Computed values

When chalcopyrite copper aluminum disulfide (at a temperature of 300 K) is calculated with r²SCAN, the κ<sub>ph</sub> is 7.0 W/m·K, the lattice contribution to thermal conductivity in the isotopically pure limit is 7.0 W/m·K, the phonon thermal conductivity κ<sub>ph</sub> in grains of size 100 nm is 2.5 W/m·K, the lattice heat diffusivity is 3.6 mm²/s, the constant-volume heat capacity is 1.95 MJ/(m³ K) and the anharmonic phonon linewidth as a percentage of phonon frequency (weighted by heat capacity) is 2.4. We ran r²SCAN on C11b Ti<sub>2</sub>Pd and found that its high-frequency edge of the phonon DOS is 316 1/cm, its average phonon frequency is 187 1/cm, its Debye temperature Θ<sub>D</sub> based on the mean phonon frequency ⟨ω⟩ is 358 K, its maximum phonon gap is 10 1/cm, its zero-point vibrational energy (ZPVE) is 34.7 meV atom⁻¹ and its c<sub>V</sub>(298 K) is 0.343 J/g·K. When Ca<sub>4</sub>MgSi<sub>2</sub>N<sub>6</sub> in No. 70 (at a temperature of 300 K) is calculated with r²SCAN, the κ<sub>ph</sub> is 3.6 W/m·K, the lattice contribution to thermal conductivity in the isotopically pure limit is 3.7 W/m·K, the phonon thermal conductivity κ<sub>ph</sub> in grains of size 100 nm is 3.2 W/m·K, the lattice heat diffusivity is 1.6 mm²/s, the constant-volume heat capacity is 2.23 MJ/(m³ K) and the anharmonic phonon linewidth as a percentage of phonon frequency (weighted by heat capacity) is 2.3. We ran r²SCAN on TaO<sub>2</sub> (tantalum dioxide) in No. 88 (at a temperature of 300 K) and found that its percentage ratio of third-order to harmonic forces under classical thermal sampling is 15, its 4ph percentage of the scattering rate of heat-carrying modes is 3 and its percentage contribution of tunneling to thermal conductivity is 7.